Computed values

InSc$_{3}$LaN$_{5}$ (No. 12)
functional: r2SCAN
calculated bandgap energy: 0.60 eV